Calculations on CuIn₂GeO₆ [P1] with r2SCAN+U yield a net magnetic moment of 0.00 μB/atom.

With r2SCAN shifted to the HSE06 gap, we obtain for Sr₂Cu₃O₄Br₂ [I4/mmm] a refractive index at 589 nm (across c) of 2.22 and a refractive index at 589 nm (along c) of 1.78.